{"formula": "HfO₂", "sg": "Pca2₁", "case": "(Sr_Hf–F_O) defect complex, charge 0, spin 1/2, on the O site with 3 Hf at a mean 2.10 Å, about C1 symmetry, nucleus: O with 1 O at 2.07 Å and 4 Hf at 2.17 to 2.33 Å, 2.07 Å from the atom with the most spin", "xc": "r2SCAN on HSE06 geometries", "remark": "this charge is never the stable one; the electron may be partly the host's own; in a test radical the isotropic part was over 25% off the all-electron value", "isotropic ¹⁷O hyperfine coupling a [MHz]": -89.9, "axial ¹⁷O hyperfine coupling b (A∥ = a + 2b) [MHz]": -58.5}
{"formula": "monoclinic ZrO2", "sg": "P21/c", "case": "Ca on Zr's site next to F on O's site, charge 0, spin 1/2, on the O site with 3 Zr at a mean 2.09 Å, about C1 symmetry, nucleus: O with 1 O at 2.13 Å and 4 Zr at 2.22 to 2.35 Å, 2.13 Å from the atom with the most spin", "xc": "DD-PBE0 on HSE06 geometries", "remark": "this charge is never the stable one", "isotropic ¹⁷O hyperfine coupling a [MHz]": -64.4, "axial ¹⁷O hyperfine coupling b (A∥ = a + 2b) [MHz]": -58.8, "quadrupole coupling eQVzz/h of ¹⁷O [MHz]": -5.78, "net spin on the atom (in its Voronoi cell) [electrons]": 0.362}
{"formula": "β-Ga₂O₃", "case": "(In_Ga–Be_Ga) defect complex, charge +1, spin 1, on the Ga site with 4 O at a mean 1.84 Å and the Ga site with 6 O at a mean 2.00 Å, about C1 symmetry, nucleus: O with 1 Be at 1.73 Å and 2 Ga at 1.93 to 2.11 Å, 2.59 Å from the atom with the most spin", "xc": "hybrid DFT (HSE06)", "isotropic ¹⁷O hyperfine coupling a [MHz]": -34.0, "axial ¹⁷O hyperfine coupling b (A∥ = a + 2b) [MHz]": -56.7, "quadrupole coupling eQVzz/h of ¹⁷O [MHz]": -9.72, "field-gradient asymmetry η": 0.23, "net spin on the atom (in its Voronoi cell) [electrons]": 0.728, "net s spin on the atom (in its PAW sphere) [electrons]": 0.014}
{"formula": "hexagonal La2O3", "sg": "P-3m1", "case": "Co on La's site, charge +2, spin 3, about Cs symmetry, nucleus: O with 1 Co at 1.84 Å and 3 La at 2.40 Å, 1.84 Å from the atom with the most spin", "xc": "hybrid DFT (HSE06)", "remark": "a lower, rearranged state exists", "isotropic ¹⁷O hyperfine coupling a [MHz]": -11.3, "axial ¹⁷O hyperfine coupling b (A∥ = a + 2b) [MHz]": -4.47, "quadrupole coupling eQVzz/h of ¹⁷O [MHz]": -3.72, "field-gradient asymmetry η": 0.03, "net spin on the atom (in its Voronoi cell) [electrons]": 0.334, "net s spin on the atom (in its PAW sphere) [electrons]": 0.010}
{"formula": "HfO₄Zr", "sg": "Pc", "case": "(Mg_Hf–La_Hf) defect complex, polar orthorhombic phase, Hf and Zr in alternate (001) planes, charge 0, spin 1/2, about C1 symmetry, nucleus: O with 2 Hf at 2.08 to 2.14 Å, 1 O at 2.15 Å and 1 Zr at 2.22 Å, 2.15 Å from the atom with the most spin", "xc": "r2SCAN on HSE06 geometries", "remark": "a lower, rearranged state exists; in a test radical the isotropic part was over 25% off the all-electron value", "isotropic ¹⁷O hyperfine coupling a [MHz]": -77.2, "axial ¹⁷O hyperfine coupling b (A∥ = a + 2b) [MHz]": -59.8}
{"formula": "α-Al₂O₃", "sg": "R3̄c", "case": "(Zn_Al–Mg_Al) defect complex, charge +1, spin 3/2, about C1 symmetry, nucleus: O with 3 Al at 1.88 to 1.99 Å and 1 Zn at 2.07 Å, 4.72 Å from the atom with the most spin", "xc": "DD-PBE0 on HSE06 geometries", "isotropic ¹⁷O hyperfine coupling a [MHz]": -12.1, "axial ¹⁷O hyperfine coupling b (A∥ = a + 2b) [MHz]": -14.8, "quadrupole coupling eQVzz/h of ¹⁷O [MHz]": -4.87, "net spin on the atom (in its Voronoi cell) [electrons]": 0.262}
{"formula": "MgO", "sg": "Fm-3m", "case": "Sc on Mg's site next to Ti on Mg's site, charge +1, spin 1, about C2v symmetry, nucleus: O with 5 Mg at 2.10 to 2.13 Å and 1 Ti at 2.13 Å, 2.13 Å from the atom with the most spin, mean of 2 alike", "xc": "DD-PBE0 on HSE06 geometries", "isotropic ¹⁷O hyperfine coupling a [MHz]": 0.36, "axial ¹⁷O hyperfine coupling b (A∥ = a + 2b) [MHz]": -1.84, "quadrupole coupling eQVzz/h of ¹⁷O [MHz]": 0.59, "net spin on the atom (in its Voronoi cell) [electrons]": 0.032}
{"formula": "zincite (OZn)", "case": "(Na_Zn–Ag_Zn) defect complex, charge 0, spin 1, about Cs symmetry, nucleus: O with 3 Zn at 1.96 to 1.97 Å and 1 Ag at 2.13 Å, 2.13 Å from the atom with the most spin", "xc": "DD-PBE0 on HSE06 geometries", "isotropic ¹⁷O hyperfine coupling a [MHz]": -2.71, "axial ¹⁷O hyperfine coupling b (A∥ = a + 2b) [MHz]": 4.05, "quadrupole coupling eQVzz/h of ¹⁷O [MHz]": 1.61, "net spin on the atom (in its Voronoi cell) [electrons]": 0.083}
{"formula": "zircon-type HfO₄Si", "case": "(N_O–B_Si) defect complex, charge -1, spin 1/2, about Cs symmetry, nucleus: O with 1 Si at 1.62 Å and 2 Hf at 2.11 to 2.25 Å, 2.88 Å from the atom with the most spin, mean of 2 alike", "xc": "DD-PBE0 on HSE06 geometries", "isotropic ¹⁷O hyperfine coupling a [MHz]": -6.28, "axial ¹⁷O hyperfine coupling b (A∥ = a + 2b) [MHz]": -2.69, "net spin on the atom (in its Voronoi cell) [electrons]": 0.016}
{"formula": "bixbyite In2O3", "sg": "Ia-3", "case": "Ga on In's site next to Ga on In's site, charge +1, spin 1/2, on the In site with 6 O at a mean 2.18 Å and the In site with 6 O at a mean 2.19 Å, about C1 symmetry, nucleus: O with 1 Ga at 2.08 Å and 2 In at 2.19 to 2.31 Å, with the most spin", "xc": "r2SCAN on HSE06 geometries", "remark": "in a test radical the isotropic part was over 25% off the all-electron value", "isotropic ¹⁷O hyperfine coupling a [MHz]": -91.3, "axial ¹⁷O hyperfine coupling b (A∥ = a + 2b) [MHz]": -111}
{"formula": "rutile GeO₂", "sg": "P4₂/mnm", "case": "Cu_Ge defect, charge +1, spin 2, about C2v symmetry, nucleus: O with 3 Ge at 1.86 to 1.93 Å, 4.45 Å from the atom with the most spin, mean of 4 alike", "xc": "DD-PBE0 on HSE06 geometries", "isotropic ¹⁷O hyperfine coupling a [MHz]": -0.79, "axial ¹⁷O hyperfine coupling b (A∥ = a + 2b) [MHz]": -1.37, "quadrupole coupling eQVzz/h of ¹⁷O [MHz]": 7.62, "net spin on the atom (in its Voronoi cell) [electrons]": 0.025}
{"formula": "α-quartz SiO2", "sg": "P3221", "case": "S on O's site next to interstitial O, charge +1, spin 1/2, about C1 symmetry, nucleus: O with 2 Si at 1.61 to 1.62 Å, 2.98 Å from the atom with the most spin", "xc": "PBEsol on HSE06 geometries", "isotropic ¹⁷O hyperfine coupling a [MHz]": -5.25, "axial ¹⁷O hyperfine coupling b (A∥ = a + 2b) [MHz]": -3.96, "quadrupole coupling eQVzz/h of ¹⁷O [MHz]": -4.99, "net spin on the atom (in its Voronoi cell) [electrons]": 0.025}